First-principles data

When La-doped monoclinic Hf0.5Zr0.5O2 (P21/c) with La on 6.25% of cation sites and charge-compensating vacancies on 1.56% of O sites (clamped to the polar phase's (111) plane at +1% biaxial strain, in its own lowest orientation, one quasi-random Hf15Zr15La2O63 cell) is calculated with LDA (remark: not checked against measurements), the pseudocubic lattice parameter, shortest axis is 4.921 angstrom, the intermediate pseudo-cubic cell parameter is 5.063 angstrom and the longest cell edge in the pseudocubic setting is 5.279 angstrom. We ran PBEsol on tetragonal Hf0.5Zr0.5O2:Ti (P42/nmc, Ti at 6.25% of cations) (stress-free, one quasi-random Hf15Zr15Ti2O64 cell) (remark: not checked against measurements) and found that its pseudocubic lattice parameter, shortest axis is 5.050 angstrom, its intermediate pseudo-cubic cell parameter is 5.052 angstrom and its longest cell edge in the pseudocubic setting is 5.186 angstrom. When antipolar o-Hf0.5Zr0.5O2 (Pbca) with 18.8% In cation substitution compensated by 4.69% vacancies on the O sublattice (stress-free, one quasi-random Hf13Zr13In6O61 cell) is calculated with r2SCAN (remark: not checked against measurements), the pseudocubic lattice parameter, shortest axis is 5.067 angstrom, the intermediate pseudo-cubic cell parameter is 5.114 angstrom and the longest cell edge in the pseudocubic setting is 5.221 angstrom. We ran r2SCAN on tetragonal Hf0.5Zr0.5O2:Sn (P42/nmc, Sn at 37.5% of cations) (stress-free, one quasi-random Sn12Hf10Zr10O64 cell) (remark: not checked against measurements) and found that its pseudocubic lattice parameter, shortest axis is 5.072 angstrom, its intermediate pseudo-cubic cell parameter is 5.074 angstrom and its longest cell edge in the pseudocubic setting is 5.398 angstrom.